PbSi5C3Ge3 (space group P3m1)
functional: PET-OMat-S (machine-learned potential)
bulk modulus: 91 GPa